Ir(CH2CHCH2)(CO)2* on Ir(111) was studied in rev-vdW-DF2 (remark: this method missed its lab check), where its energy of formation from Ir(s), CH4(g), H2O(g) and H2(g) equals 4.48 eV.

Within HSE06 on r2SCAN geometries, an O atom (neighbours Ga at 1.80 Å (which has 3 O), Zn at 2.20 Å (5 O), In at 2.22 Å (5 O), In at 2.40 Å (6 O); 2.51 Å from the defect) at an O vacancy (charge +2; the missing O was bonded to 2 In, 1 Ga and 1 Zn; nearest metals Ga at 2.2 Å, In at 2.3 Å, In at 2.6 Å, Zn at 3.7 Å and Zn at 3.7 Å) in underdense amorphous InGaZnO4 of density 5.53 g/cm³ (remark: such values missed their lab check; a learned potential made the glass; includes a lasting rearrangement of the glass) is found to have a ¹⁷O quadrupolar coupling constant C_Q of 5.67 MHz and an asymmetry parameter η of the electric field gradient tensor of 0.27.

CNH2* dissociation to CNH* + H* at the (111) surface of molybdenum was studied in harmonic transition-state theory on rev-vdW-DF2 (remark: this method missed its lab check on barriers), where its log10(k1/s⁻¹), forward step, T = 200 °C equals 6.0, its log10(k1/s⁻¹), forward step, T = 300 °C equals 7.3, its log10(k1/s⁻¹), forward step, T = 400 °C equals 8.3 and its log10 of the reverse rate constant in s⁻¹ at 300 °C, per site at unit coverages equals 1.8.

Within r2SCAN ΔSCF on HSE06 geometries, a C atom (bonded to 1 C at 1.52 Å and 3 Si at 1.95 to 2.01 Å; 1.5 Å from the defect's centre; 1.3 Å into the 4H-SiC from the interface at the Si face (0001) of 4H-SiC) at a C dangling bond (backed by three C, a C on a Si site of the top layer) (charge +1; 1.2 Å into the 4H-SiC from the interface at the Si face (0001) of 4H-SiC) in a stack of SiO2/4H-SiC stack with (0001) and (000-1) interfaces (model 4) (remark: atoms' shifts narrowly missed their lab check; one small model of the interface) is found to have an EB(C 1s, with defect) − EB(C 1s, same atom without defect) of 0.99 eV.

Within PBE0-D3(BJ)/SMD//B3LYP-D4, the process NH2OH + Si(OH)(NHSiH3)3 → Si(OH)(ONH2)(NHSiH3)2 + SiH3(NH2) in the aqueous phase (1 M undissociated species in pure water, implicit solvent only) (remark: checked against only a few measurements) is found to have a G(products) − G(reactants) at 25 °C of -19.3 kJ mol⁻¹.

Within HSE06-D3//r2SCAN+rVV10, Sn(NEtMe)4 adsorbed on hydroxylated α-Al2O3(0001), with 15.3 bridging OH per nm² (coverage 0.73 × 10¹⁴ cm⁻², molecular state) (remark: not checked against measurements) is found to have an adsorption energy (negative if bound) of -1.18 eV.

The etch step (*O)3Si(CH3) + HF(g) + HF(g) → (*O)3SiF + CH4(g) + HF(g) (HF replacing CH3, with a second HF as the proton's relay) on amorphous SiO2 with a surface Si-CH3 density of 4.1 nm⁻² (at the Si atom initially coordinated to three O at 1.61, 1.64 and 1.66 Å and one C at 1.84 Å, breaking the 1.84 Å bond, 1.45 nm² supercell) was studied in transition-state theory on RPBE//r2SCAN+rVV10 (remark: r2SCAN+rVV10 missed its lab check on barriers; a higher saddle may lie on the way; may include the release of crowding strain; one patch of a glass that a learned potential made; one site of one small amorphous model), where its log₁₀ of the surface reaction rate constant k (s⁻¹) from the adsorbed state at 25 °C equals -30.4, its log₁₀ of the surface reaction rate constant k (s⁻¹) from the adsorbed state at 250 °C equals -12.6 and its log₁₀ of the surface reaction rate constant k (s⁻¹) from the adsorbed state at 600 °C equals -3.2.

Within r2SCAN+rVV10, free-standing h-BN monolayer with one B vacancy, the 3 atoms bordering it swapped for O, plus one Ta adatom (remark: not checked against measurements; assumes that the spin changes freely) is found to have an energy barrier for passing through the monolayer from its lowest-energy site of 1.86 eV.

Within ωB97M-V//ωB97X-D3(BJ), the gas-phase ion-pair formation e⁻ + GeMe4 → GeMe3⁺ + CH3⁻ + e⁻ (remark: not checked against measurements) is found to have a minimum energy thermochemically required for the reaction at 0 K of 9.62 eV.

Ca/Sn co-substituted wurtzite AlN with cation-site fractions of 4.17% Ca and 4.17% Sn (zero pressure, one Al44Ca2Sn2N48 SQS) was studied in PBEsol (remark: not checked against measurements), where its unit-cell parameter a equals 3.155 Å and its c-axis lattice constant equals 5.038 Å.

Within HSE06 on r2SCAN geometries, a Ga atom (neighbours O at 1.83, 1.84 and 1.88 Å; nearest metal Zn at 2.92 Å; 1.84 Å from the defect) with the most spin in its sphere at an O vacancy (charge +1; the missing O was bonded to 1 In, 1 Ga and 2 Zn; nearest metals Ga at 1.8 Å, In at 2.0 Å, Zn at 2.1 Å, Zn at 2.1 Å and Zn at 3.5 Å) in amorphous multicomponent oxide with In, Ga and Zn cations in a mole ratio of 1:3:6 (remark: a learned potential made the glass; this form is never the stable one in HSE06) is found to have an integrated s spin density within the atom's PAW sphere of 0.097 electrons, a np↑ − np↓ within the atomic PAW sphere of 0.098 electrons and a l = 2 spin population in the atom's PAW augmentation sphere of 0.011 electrons.

nitrogen substituting for oxygen in amorphous indium gallium zinc oxide (In:Ga:Zn = 1:1:4) (original O-site coordination: 1 Ga + 2 Zn at 1.82, 1.90 and 1.94 Å, respectively) was studied in DD-PBE0 (remark: a learned potential made the glass; not checked against measurements, and a related check on crystals missed; one site in one model), where its O vacancy filling energy relative to ½N2 (q = 0 empty, q = -1 filled, EF at the CBM, negative if exothermic) equals -0.05 eV and its O vacancy filling energy relative to ½N2 (q = +2 empty, q = -1 filled, EF at the CBM, negative if exothermic) equals -1.42 eV.

The removal of one surface atom as SiH4(g) on bare buckled-dimer Si(100), p(2×2) cell, following hydrogen adsorption to 13.5 × 10¹⁴ cm⁻² (cell area 1.18 nm²) was studied in rev-vdW-DF2//r2SCAN+rVV10 (remark: not checked against measurements; a rebuilt layer, which a real surface needn't reach; an upper bound), where its removal energy of the most easily removed site found, with surface species providing any ligands equals 0.19 eV.

the gas-phase ion-pair formation e⁻ + Zr(NEtMe) → Zr⁻ + NEtMe⁺ (rearranged) + e⁻ was studied in r2SCAN-D4//ωB97X-D3(BJ) (remark: not checked against measurements; a ground state's spin is unsure; an atom's spin-orbit lowering may be too small), where its minimum energy thermochemically required for the reaction at 0 K equals 8.08 eV.

the Σ3 (111)[1-10] symmetric tilt grain boundary in bcc W was studied in r²SCAN (remark: this method missed its lab check), where its grain boundary energy equals 2.584 J/m^2 and its excess volume per area, ΔV/A equals 0.36 Å.

o-ZrO2 (Pca2₁, polar) ((011) film, biaxial in-plane strain of 0%) was studied in LDA (remark: not checked against measurements), where its average low-frequency dielectric constant at constant strain equals 24.5, its through-thickness static dielectric constant at fixed strain equals 26.2, its mean optical dielectric constant equals 5.50, its static k value along the long a-axis at fixed strain equals 21.3, its κ along b (static, fixed strain) equals 26.8 and its static dielectric constant along the polar c axis at fixed strain equals 25.5.